DFT results

r2SCAN meta-GGA gives ordered Hf0.5Zr0.5O2 (#31) a density of 9.226 g/cm³, a mean distance to the nearest neighbour of 2.142 Å, a lattice constant a of 3.333 Å, a lattice constant b of 5.558 Å, a lattice constant c of 6.484 Å and a mean distance from Hf to its 9 nearest neighbours of 2.269 Å. rVV10 gives V2SSeTe2 (#156) a density of 5.603 g/cm³, a mean distance to the nearest neighbour of 2.547 Å, a lattice constant a of 3.539 Å, a lattice constant c of 12.79 Å and a mean distance from the V site to its 6 nearest neighbours of 2.603 Å. r2SCAN meta-GGA gives cubic perovskite caesium cadmium chloride (under biaxial strain of +1.5% in the (001) plane) a density of 3.934 g/cm³, a mean distance to the nearest neighbour of 2.855 Å, a shortest distance from Cl to its first shell of neighbours of 2.604 Å, a longest distance from Cl to its first shell of neighbours of 2.669 Å and a strain normal to the (001) plane of -0.975 %. As measured, unstrained CsCdCl3 (P63/mmc) has a density of 3.96 g/cm³ (single crystal, measured density). r2SCAN meta-GGA predicts that Mg2ZnSe2Te (#119) has a density of 4.047 g/cm³, a mean distance to the nearest neighbour of 2.571 Å, a lattice constant a of 4.254 Å, a lattice constant c of 18.12 Å and a mean distance from the Mg site to its 4 nearest neighbours of 2.667 Å. r2SCAN meta-GGA predicts that ZrSn5N8 (#166) has a density of 7.102 g/cm³, a mean distance to the nearest neighbour of 2.119 Å, a lattice constant a of 6.432 Å, a lattice constant c of 15.60 Å and a mean distance from the Sn site to its first shell of neighbours of 2.162 Å. HSE06 hybrid DFT gives KBaHgAs (F-43m) a density of 5.764 g/cm³, a mean distance to the nearest neighbour of 3.484 Å, a lattice constant a of 8.045 Å and a mean distance from the K site to its 8 nearest neighbours of 3.484 Å. r2SCAN meta-GGA predicts that ordered K0.5Rb0.5F2 (#65) has a density of 3.159 g/cm³, a mean distance to the nearest neighbour of 2.211 Å, a mean distance from Rb to its 10 nearest neighbours of 2.822 Å and a mean distance from K to its 10 nearest neighbours of 2.818 Å. r2SCAN meta-GGA predicts that LiRh2NiC (#123) has a density of 7.922 g/cm³, a mean distance to the nearest neighbour of 2.089 Å, a lattice constant a of 3.998 Å, a lattice constant c of 3.717 Å and a mean distance from the Li site to its 12 nearest neighbours of 2.762 Å. r2SCAN meta-GGA predicts that Sc2AuZn (#123) has a density of 7.747 g/cm³, a mean distance to the nearest neighbour of 2.905 Å, a lattice constant a of 4.720 Å, a lattice constant c of 3.389 Å and a mean distance from the Sc site to its 7 nearest neighbours of 2.905 Å. r2SCAN meta-GGA predicts that HfNb2Si6 (#21) has a density of 6.554 g/cm³, a mean distance to the nearest neighbour of 2.593 Å, a lattice constant a of 4.857 Å, a lattice constant b of 8.357 Å, a lattice constant c of 6.652 Å and a mean distance from the Nb site to its 10 nearest neighbours of 2.728 Å. DFT (PBEsol) gives SnZnHg4Se4Te2 (#8) (4 GPa) a density of 8.446 g/cm³, a mean distance to the nearest neighbour of 2.539 Å and a mean distance from the Sn site to its 4 nearest neighbours of 2.790 Å. r2SCAN meta-GGA predicts that PdNiP (#189) has a density of 8.702 g/cm³, a mean distance to the nearest neighbour of 2.330 Å, a lattice constant a of 5.980 Å, a lattice constant c of 3.625 Å and a mean distance from the Pd site to its 11 nearest neighbours of 2.664 Å. HSE06 hybrid DFT gives rock-salt indium(III) nitride (#225) (under biaxial strain of -2.4% in the (110) plane) a density of 8.857 g/cm³, a mean distance to the nearest neighbour of 2.264 Å, a shortest distance from In to its first shell of neighbours of 2.264 Å, a longest distance from In to its first shell of neighbours of 2.311 Å and a strain normal to the (110) plane of 1.619 %. Measurements on unstrained InN (P63mc) find a density of 6.81 g/cm³ (298 K). r2SCAN meta-GGA gives CaZnLaAg (#99) a density of 5.635 g/cm³, a mean distance to the nearest neighbour of 3.207 Å, a lattice constant a of 3.702 Å, a lattice constant c of 7.574 Å and a mean distance from the Zn site to its 14 nearest neighbours of 3.434 Å. rVV10 gives V4Se4BrCl3 (Cm) a density of 4.369 g/cm³, a mean distance to the nearest neighbour of 2.482 Å, a lattice constant a of 12.12 Å, a lattice constant b of 7.246 Å, a lattice constant c of 8.567 Å and a β of the conventional cell of 134.5 °. r2SCAN meta-GGA predicts that Y6Zn2Al3In (#107) has a density of 5.025 g/cm³, a mean distance to the nearest neighbour of 3.110 Å, a lattice constant a of 5.061 Å, a lattice constant c of 22.19 Å, a mean distance from Al to its 8 nearest neighbours of 3.154 Å and a mean distance from In to its 8 nearest neighbours of 3.193 Å.